Calculated properties

HSE06+D3 predicts that Mo2SSe2Te (Pm) (-1% biaxial strain in the (001) plane) has a volume of 20.4 A^3/atom. DFT (PBEsol) predicts that InAl$_{2}$P$_{2}$As (I-4m2) (remark: doubtful) has a conduction-band effective mass of 0.33 m₀. r2SCAN meta-GGA predicts that RbNa$_{2}$SbO$_{4}$ (I-42m) ((001) in-plane biaxial strain of +2%) has a volume of 17.3 A^3/atom. revPBE0 predicts that Cd$_{2}$Zn$_{4}$S$_{2}$TeSe$_{3}$ (C2) has a calculated E$_{gap}$ of 2.64 eV. PET-OMat-S+D3(BJ) (machine-learned potential) predicts that calcium telluride (P6$_{3}$/mmc) (+1% uniaxial strain parallel to [1-100]) has an average κ$_{L}$ at 300 K of 5.622 W/mK, a lattice contribution to the thermal conductivity normal to the c axis at 300 K of 5.187 W/mK, a κ$_{ph}$ ∥ c at 300 K of 6.494 W/mK and a mean κ$_{lat}$ of the monoisotopic crystal at T = 300 K of 5.806 W/mK. r2SCAN meta-GGA predicts that ordered AlP$_{0.5}$As$_{0.5}$ (R-3m) (biaxially strained by +2.4% in the (0001) plane, cell otherwise fixed) has a mean nearest-neighbour distance of 2.595 angstrom, a shortest bond length from As to its first coordination sphere of 2.641 angstrom and a longest As bond length in the first coordination shell of 2.680 angstrom. mBJ gives magnesium boron nitride (P4/mmm) (remark: doubtful) a hole effective mass (harmonic mean over directions) of 1.034 m₀. DFT (PBEsol) gives TaAu$_{3}$ (P-6m2) a volume of 17.2 A^3/atom. HSEsol gives Zr$_{2}$In (I4/mmm) a volume of 21.9 A^3/atom. SevenNet-0 (machine-learned potential) predicts that CaGaInS$_{4}$ (P4/nbm) has a modulus of rigidity (Hill average) of 8.74 GPa, an isotropic Young's modulus in the Voigt–Reuss–Hill (VRH) scheme of 24.20 GPa, a C11 of 37.54 GPa, a C12 of 36.22 GPa, a C13 of 18.10 GPa and a C33 of 108.0 GPa. DFT (PBEsol) predicts that NaZnP (P6$_{3}$/mmc) has an E$_{f}$ of -0.41 eV/atom. MS0 predicts that Ca$_{4}$Pd$_{4}$ZnCd (C2/m) has a density of states within about 0.2 eV of the Fermi energy of 0.399 states/eV per atom. DFT (PBEsol) predicts that Ba$_{4}$ZnIn (P4/mmm) has a bulk modulus K of 15 GPa. BLYP gives Li3SO4F (P-43m) (remark: doubtful) a hole effective mass (harmonic mean over directions) of 7.518 m₀. revTPSS gives ZrRhCuSi$_{2}$ (I-4m2) a calculated E$_{gap}$ of 0.00 eV. HSE06 hybrid DFT predicts that Ti3MoAl4 (C2/m) has an E$_{f}$ of -0.41 eV/atom. DFT (PBEsol) predicts that LaYBi$_{2}$ (R-3m) has a volume of 32.7 A^3/atom. r2SCAN meta-GGA predicts that Ca$_{2}$RuGaN (P4/mmm) has a minimum optical phonon frequency ω$_{min}$ at the Γ point (imaginary modes negative) of -29.33 cm-1. r2SCAN meta-GGA predicts that La$_{3}$Al (Pm-3m) has a volume of 31.0 A^3/atom. r2SCAN+rVV10 gives chromium ditelluride (Pa-3) a volume of 24.8 A^3/atom. PBEsol+D3 gives AlGaAs$_{2}$O$_{8}$ (I-4m2) an E$_{f}$ of -1.62 eV/atom. HSE06 hybrid DFT predicts that TiAg (Pmma) (remark: without LO-TO splitting) has a highest Γ-point phonon frequency of 217 cm-1. DFT (PBEsol) predicts that Ba$_{2}$ScBiO$_{6}$ (R-3) ((0001) in-plane biaxial strain of -2%) has an a of 5.786 angstrom, a density of 7.325 g cm⁻³ and a mean nearest-neighbour distance of 2.225 angstrom. OFR2 predicts that RuPb$_{2}$ (I4/mcm) has a density of states within about 0.2 eV of the Fermi energy of 0.854 states/eV per atom. r2SCAN meta-GGA predicts that ordered Mo$_{0.25}$W$_{0.75}$O$_{2}$ (Pm-3m) has an E$_{f}$ of -1.86 eV/atom. CHGNet 0.3.0+D3(BJ) (machine-learned potential) predicts that orthorhombic CuGeO3 (Pmma) (-1% uniaxial strain along [010]) (remark: not the ground state) has a minimum optical phonon frequency ω$_{min}$ at the Γ point (imaginary modes negative) of 43.55 cm-1. PET-OMat-S (machine-learned potential) gives RbLi2BiBr6 (R-3) an E$_{f}$ of -1.42 eV/atom. PBEsol+SOC predicts that Ag$_{3}$Cu (I4/mmm) has a density of states within about 0.2 eV of the Fermi energy of 0.283 states/eV per atom. r2SCAN meta-GGA predicts that HfTaGe (Fmmm) has an E$_{f}$ of -0.53 eV/atom. SevenNet-l3i5 (machine-learned potential) gives CdCu2Zn2Se5 (R3m) a modulus of rigidity (Hill average) of 12.63 GPa, an isotropic Young's modulus in the Voigt–Reuss–Hill (VRH) scheme of 35.22 GPa, a C11 of 77.35 GPa, a C12 of 46.20 GPa, a C13 of 40.64 GPa and a C33 of 87.82 GPa. PET-OMAD-S (machine-learned potential) gives Ag$_{2}$HgPbS$_{2}$Te$_{2}$ (Fmm2) a volume of 28.9 A^3/atom. optPBE-vdW predicts that PtRh$_{3}$ (Cmmm) (in the unit cell of PtPd$_{3}$) has a minimum optical phonon frequency ω$_{min}$ at the Γ point (imaginary modes negative) of 100.5 cm-1.